| crystal | method | remark | result |
|---|---|---|---|
| asymmetric 25° ($\bar{2}$ 2 0 5)/($\bar{1}$ 1 0 1) grain boundary in hcp Ru | DFT (r2SCAN) | - | radius of the largest empty sphere, measured to the nearest nucleus 2.09 angstrom |
| Σ65 (810)[001] symmetric tilt grain boundary in fcc Cu | DFT (r2SCAN) | a lower structure may exist; may depend on the cell's size | radius of the largest interstitial hole, to the nearest nucleus 2.05 angstrom |
| Σ83 (992)[1-10] symmetric tilt grain boundary in bcc W | DFT (r2SCAN) | - | radius of the largest interstitial hole, to the nearest nucleus 2.13 angstrom |
| intrinsic stacking fault on (1 1 1) with displacement vector 1/6[1 1 -2] in fcc Ir | DFT (r2SCAN) | - | radius of the largest empty sphere, measured to the nearest nucleus 1.93 angstrom |
| the Σ25 (430)[001] symmetric tilt grain boundary in CsCl-type RuAl | DFT (r2SCAN) | may depend on the cell's size | radius of the largest interstitial hole, to the nearest nucleus 2.22 angstrom |
| [1$\bar{1}$0] symmetric tilt boundary Σ11(113) in BCC molybdenum | DFT (r2SCAN) | - | radius of the largest interstitial hole, to the nearest nucleus 2.22 angstrom |
| the asymmetric 40.5° grain boundary (5 -14 3)/(-5 -13 6) (Σ23) in fcc Al | DFT (r2SCAN) | - | radius of the largest empty sphere, measured to the nearest nucleus 2.29 angstrom |
| ($\bar{1}$ 7 $\bar{6}$)/($\bar{2}$ 3 $\bar{1}$) asymmetric tilt grain boundary with a 33.3° misorientation about [111] in fcc Rh | DFT (r2SCAN) | - | radius of the largest empty sphere, measured to the nearest nucleus 2.18 angstrom |
| asymmetric 35.4° grain boundary (1 -4 1)/(-11 -4 5) (Σ27) in L12 Al3Sc | DFT (r2SCAN) | - | radius of the largest empty sphere, measured to the nearest nucleus 2.42 angstrom |
| the Σ3 (33-2)/(-1 -1 14)[1-10] asymmetric tilt grain boundary in bcc Ta | DFT (r2SCAN) | - | radius of the largest interstitial hole, to the nearest nucleus 2.03 angstrom |
| asymmetric Σ9 [1$\bar{1}$0] tilt boundary in face-centred cubic silver with boundary plane (771) in one grain and ($\bar{5}$$\bar{5}$7) in the other | DFT (r2SCAN) | a lower structure may exist | radius of the largest interstitial hole, to the nearest nucleus 2.25 angstrom |